Calculated properties

r2SCAN + T-matrix and Boltzmann transport run on alpha-Ga2O3, As substitutional on Ga, charge state +2, free-carrier scattering neglected, defect concentration 1 × 10²⁰ cm⁻³, T = 300 K, RTA (remark: this method missed its lab check on dopants that give free carriers; the defect's scattering is probably a little low) finished: phonon frequency f_50 at 50% of the accumulated κph = 2.5 THz, phonon mean free path (MFP) at which cumulative κ reaches 50% of the total = 69 nm
rev-vdW-DF2 with HSE06 band edges run on zinc blende ZnSe [F-43m, no. 216], As substitutional on Zn, atoms exchanged with reservoirs of the pure elements (remark: not checked against measurements) finished: formation energy ΔEf with the Fermi level at the center of the bandgap = 2.45 eV, equilibrium charge state for a mid-gap Fermi level = 1 e
r2SCAN on PBEsol geometries run on Ta [Im-3m], randomly placed interstitial B atoms, 6.0 per 100 lattice sites finished: estimated relative weight of Ta states in the Fermi-level PDOS = 99 %, estimated relative weight of B states in the Fermi-level PDOS = 1 %
DD-r2SCAN run on 4H-SiC [P63mc, no. 186], Au substitutional on Si, at the h site of Si, total magnetic moment 2 μ_B for q = +1 and 3 μ_B for q = 0 finished: charge-state transition level (+1/0) referenced to the VBM = 0.59 eV, donor ionization energy (+1/0) = 2.92 eV
rev-vdW-DF2 run on AlH2(acetylacetonate) adsorbed on Al/Sc-terminated Al3Sc(111), acac: acetylacetonate (remark: this method missed its lab check on binding energies) finished: ΔG of adsorption at 200 °C and a pressure of 10 Pa, harmonic adsorbate model = -0.29 eV, ΔG of adsorption at 300 °C and a pressure of 10 Pa, harmonic adsorbate model = 0.03 eV, ΔG of adsorption at 400 °C and a pressure of 10 Pa, harmonic adsorbate model = 0.34 eV
transition-state theory with Eckart tunneling on ωB97M-V//ωB97X-D3(BJ) run on gas-phase formation of CrO2(SiH3)Cl and HCl from CrO2Cl2 and SiH4 by silylation (remark: not checked against measurements; a lower saddle may exist) finished: decadic logarithm of the fraction of reactive collisions in the infinite-pressure limit at 100 °C = -25.7, decadic logarithm of the fraction of reactive collisions in the infinite-pressure limit at 200 °C = -21.1, decadic logarithm of the fraction of reactive collisions in the infinite-pressure limit at 300 °C = -18.0, decadic logarithm of the fraction of reactive collisions in the infinite-pressure limit at 400 °C = -15.9
ωB97M-V//ωB97X-D3(BJ) run on reaction FeBr2(CO)⁺(g) → FeBr2(g) + CO⁺(g) (remark: not checked against measurements) finished: energy change on dissociation at 0 K = 5.28 eV
HSE06 on r2SCAN+rVV10 geometries run on tetragonal (P42/nmc) Hf0.5Zr0.5O2 with Al on 6.25% of the cation sites and Ta on 6.25% of the cation sites, stress-free, one quasi-random Hf14Zr14Al2Ta2O64 cell (remark: not checked against measurements; the tetragonal cell is distorted, and is tetragonal only on average) finished: calculated band gap (counting any defect levels) = 5.44 eV
rev-vdW-DF2 on r2SCAN+rVV10 geometries run on Si27C18O45H54 model of organosilicate glass (SiCOH) with a methyl-to-silicon ratio of 2:3, reaction Si-O + NH3 → Si-NH2 + H-O of one molecule with one Si-O bond, for one representative 1.61 Å Si–O bond, attacked Si coordinated by 4 O, leaving O by 2 Si, Si–O–Si angle 139° (remark: not checked against measurements; the glass is a bond-switching model) finished: encounter complex energy relative to the infinitely separated molecule and glass = -0.16 eV
DD-r2SCAN run on beta-Si3N4 [P63/m], interstitial Ir, net spin 1 μB at charge -2 and 0 μB at charge -3, in a metastable form at charge -2 (remark: one charge is never the lowest (negative U); such values missed their lab check) finished: ΔE_rel at q = -2, initial geometry q = -3 = 1.15 eV, Huang-Rhys parameter for charge state -2, from the relaxed geometry of charge state -3 = 37, effective phonon energy ħΩ in charge state -2, along the -2/-3 configuration coordinate = 27 meV, ΔE_rel at q = -3, initial geometry q = -2 = 1.35 eV, Huang-Rhys parameter for charge state -3, from the relaxed geometry of charge state -2 = 40, effective phonon energy ħΩ in charge state -3, along the -2/-3 configuration coordinate = 30 meV
r2SCAN+rVV10 run on W(110) (clean surface), reaction HfCp2Cl2 → C10H9Cl2Hf* + H* (by C-H scission; HfCp2Cl2 = dichlorobis(cyclopentadienyl)hafnium) at a full inhibitor layer of (dimethylamino)trimethylsilane (bound by SiMe3(NMe2) → SiC5H14N* + ½ H2; 2.0 per nm²), surface cell area 1.48 nm² (remark: not checked against measurements; the inhibitors move aside, over an unknown barrier; the top may be a constrained point on the way into the layer) finished: ETS − E(separated reactants) = -0.01 eV, TS energy on the inhibited surface relative to that on the uninhibited surface, each at its best site = 2.33 eV
DFT (r2SCAN) run on m-HfO2, Hf interstitial, μ_tot(q = 0) = 0 μB, μ_tot(q = -1) = 1 μB (remark: from an extrapolated curve; such values missed their lab check) finished: ΔE_rel at q = -1, initial geometry q = 0 = 1.01 eV